According to hybrid DFT (HSE06), In5AgS8 (F-43m) has a volume per atom of 23.0 Å³ per atom. At the GFN1-xTB (tight binding) level, orthorhombic SiSn (Pmma, orthorhombic) (under 8 GPa pressure) shows a volume per atom of 24.5 Å³ per atom. At the DFT (PBEsol) level, triclinic AlScCdSe3Te (P1, triclinic) shows an electron effective mass of 0.50 m_e. At the DFT (PBEsol) level, SrPtAuIn (R3m) (remark: without LO-TO splitting) shows a maximum zone-center phonon frequency (no LO-TO splitting) of 177 cm⁻¹. At the DFT (PBEsol) level, CsHO (Cmc21) (-3% biaxial strain in the (001) plane) shows a volume per atom of 17.0 Å³ per atom. As measured, unstrained HfSe2 (P-3m1) has a band gap of 1.13 eV. At the sX-LDA level, 1T-hafnium(IV) selenide (P-3m1, trigonal) (uniaxial strain ∥ [0001]: +1%) shows a theoretical energy gap of 0.75 eV. According to PET-OMAD-S (machine-learned potential), rhombohedral NbSiC2 (R3m, rhombohedral) (remark: without LO-TO splitting) has a maximum zone-center phonon frequency (no LO-TO splitting) of 720 cm⁻¹. At the rVV10 level, rhombohedral Ca2AsPS6 (R3, rhombohedral) (-0.5% equibiaxial strain in (0001)) shows a strain energy of 0.336 meV atom⁻¹ and an average in-plane stress (tensile positive) of -0.442 GPa. At the hybrid DFT (HSE06) level, tetragonal HgCd4SeTe4 (I-4, tetragonal) (uniaxial strain ∥ [110]: -1.2%) shows a lowest q = 0 optical phonon frequency ν_opt (minus sign if imaginary) of 34.86 cm⁻¹. At the DFT (PBEsol) level, hexagonal IrCe (P6_3/mmc, hexagonal) shows a volume per atom of 22.4 Å³ per atom. At the HISS+SOC level, monoclinic aluminum orthoarsenate (AlAsO4) (P2_1, monoclinic) (remark: without LO-TO splitting) shows a maximum zone-center phonon frequency (no LO-TO splitting) of 1148 cm⁻¹. According to r2SCAN+rVV10, trigonal Cd2PbSeTe2 (P3m1, trigonal) has a density of 7.608 g/cm3, an average nearest-neighbour interatomic distance of 2.978 Å, a unit-cell edge length a of 4.289 Å, a c lattice constant of 10.50 Å and an average distance from the Cd site to its first coordination shell of 2.975 Å.